Calculated properties

Ag1 Al4 Ga3 Sr2 (No. 115)
functional: sX-LDA
remark: doubtful
density of states within about 0.4 eV of the Fermi energy: 0.238 states/eV per atom